First-principles data

When the S_{O}–Nb_{Hf} complex in monoclinic hafnium dioxide (charge 0, spin 1/2, on the O site with 3 Hf at a mean 2.08 Å, about C1 symmetry, nucleus: Hf with 7 O at 2.04 to 2.23 Å, 3.49 Å from the atom with the most spin) is calculated with DD-PBE0 on HSE06 geometries (remark: hardly checked against measurements for such a metal; the isotropic part lacks core polarization), the ¹⁷⁷Hf Fermi contact hyperfine interaction is 12.3 MHz and the dipolar ¹⁷⁷Hf hyperfine coupling constant T (A∥ = a_iso + 2T) is 0.44 MHz.